First-principles data

According to rev-vdW-DF2, the reaction Ni(CH2CHCH2)(Cp)* → Ni(cyclo[CCHCHCHCH])(CH2CHCH2)* + H* on Ni/Si-terminated NiSi(111) precovered with 2.6 N(CH3)2 per nm² (1.16 nm² cell) (remark: the barrier may be too high, as the path starts above the reactants' lowest state; the layer rearranges into a higher form than its reference, and a lower one may exist) has a C-H bond length in the transition state (breaking bond) of 1.85 angstrom, a transition-state imaginary-mode wavenumber with immobile slab atoms, sign dropped of 577 cm-1, a net Bader charge of the adsorbate at the transition state of -1.14 e and a zero-point vibrational energy correction to the forward reaction barrier of -0.15 eV.
According to rev-vdW-DF2, the reaction Ru(acac)2(CO)2* + O* → Ru(CH3C(O)CHC(CH2)O)(acac)(CO)2* + OH* on Ru(10-15) precovered with 5.9 O per nm² (1.69 nm² cell, acac: acetylacetonate) (remark: the layer rearranges into a higher form than its reference, and a lower one may exist; the search may have missed a lower arrangement of the layer) has a C-H bond length in the transition state (breaking bond) of 1.42 angstrom, a length of the forming H-O bond in the transition state of 1.16 angstrom, a transition-state imaginary-mode wavenumber with immobile slab atoms, sign dropped of 964 cm-1, a net Bader charge of the adsorbate at the transition state of -1.44 e and a zero-point vibrational energy correction to the forward reaction barrier of -0.16 eV.
According to rev-vdW-DF2, the reaction Ru(EtCp)2* → Ru(cyclo[C(CH2CH2)CHCHCHCH])(EtCp)* + H* on Al/Ru-terminated RuAl(110) has a C-H bond length in the transition state (breaking bond) of 1.61 angstrom, a transition-state imaginary-mode wavenumber with immobile slab atoms, sign dropped of 769 cm-1, a net Bader charge of the adsorbate at the transition state of -0.33 e and a zero-point vibrational energy correction to the forward reaction barrier of -0.16 eV.
According to rev-vdW-DF2, the reaction Mo((CH3)3CN)2(N(CH3)2)2* → Mo(CH3C(CH2)(CH3)N)((CH3)3CN)(N(CH3)2)2* + H* on Si-terminated tetragonal MoSi2(112) precovered with 2.4 N(CH3)2 per nm² (1.65 nm² cell) (remark: the layer rearranges into a higher form than its reference, and a lower one may exist) has a C-H bond length in the transition state (breaking bond) of 1.49 angstrom, a transition-state imaginary-mode wavenumber with immobile slab atoms, sign dropped of 1295 cm-1, a net Bader charge of the adsorbate at the transition state of -1.46 e and a zero-point vibrational energy correction to the forward reaction barrier of -0.20 eV.
According to rev-vdW-DF2, Ir(CH₂CHCH₂)(ads) → Ir(CH₂CHCH)(ads) + H(ads) on the Ir(100) surface has a C-H bond length in the transition state (breaking bond) of 1.53 angstrom, a transition-state imaginary-mode wavenumber with immobile slab atoms, sign dropped of 779 cm-1, a net Bader charge of the adsorbate at the transition state of -0.08 e and a zero-point vibrational energy correction to the forward reaction barrier of -0.11 eV.